Simulation summary

* monoclinic C15H14FNO4 in #7: r2SCAN+rVV10 electron DOS effective mass 5.7 m_e, CB effective density of states at 300 K 3.4e+20 per cm³, energy separation to the next conduction band 0.02 eV, effective hole mass 11 m_e, hole density-of-states effective mass 9.3 m_e, hole effective density of states (Nv) at 300 K 7.1e+20 per cm³
* BaCd2F6 in P-31m: r²SCAN electron DOS effective mass 0.57 m_e, CB effective density of states at 300 K 1.1e+19 per cm³, energy separation to the next conduction band 3.72 eV, effective hole mass 11 m_e, hole density-of-states effective mass 14 m_e, hole effective density of states (Nv) at 300 K 1.3e+21 per cm³
* chalcophanite (ZnMn3O7·3H2O): r2SCAN+U+rVV10 electron DOS effective mass 5.9 m_e, CB effective density of states at 300 K 3.6e+20 per cm³, energy of the next same-spin conduction band above the lowest conduction band 0.00 eV, energy of the opposite-spin conduction band minimum above the CBM 0.40 eV, effective hole mass 9.3 m_e, hole density-of-states effective mass 9.0 m_e
* tetragonal CuHg2AlS4 in #82: r²SCAN electron DOS effective mass 0.12 m_e, CB effective density of states at 300 K 9.9e+17 per cm³, energy separation to the next conduction band 1.67 eV, effective hole mass 1.2 m_e, hole density-of-states effective mass 2.3 m_e, hole effective density of states (Nv) at 300 K 8.6e+19 per cm³
* trigonal Cs2LaYSe4 in #164: r2SCAN+rVV10 electron DOS effective mass 1.3 m_e, CB effective density of states at 300 K 3.8e+19 per cm³, energy separation to the next conduction band 0.26 eV, effective hole mass 1.2 m_e, hole density-of-states effective mass 2.6 m_e, hole effective density of states (Nv) at 300 K 1.1e+20 per cm³
* monoclinic Rb3Ba2USe6 in #12: r2SCAN+rVV10 electron DOS effective mass 6.0 m_e, CB effective density of states at 300 K 3.7e+20 per cm³, energy of the next same-spin conduction band above the lowest conduction band 0.01 eV, hole density-of-states effective mass 20 m_e, hole effective density of states (Nv) at 300 K 2.2e+21 per cm³, valence-band separation Ev1 − Ev2 within the VBM spin channel 0.11 eV
* tetragonal CsK2MnBr5 in #140: r2SCAN+U+rVV10 electron DOS effective mass 2.1 m_e, CB effective density of states at 300 K 7.8e+19 per cm³, energy of the next same-spin conduction band above the lowest conduction band 0.04 eV, effective hole mass 3.9 m_e, hole density-of-states effective mass 3.1 m_e, hole effective density of states (Nv) at 300 K 1.4e+20 per cm³
* C4H12Br4PtS2 in P21/c: r2SCAN+rVV10 electron DOS effective mass 2.2 m_e, CB effective density of states at 300 K 8.2e+19 per cm³, energy separation to the next conduction band 0.19 eV, effective hole mass 9.5 m_e, hole density-of-states effective mass 11 m_e, hole effective density of states (Nv) at 300 K 9.6e+20 per cm³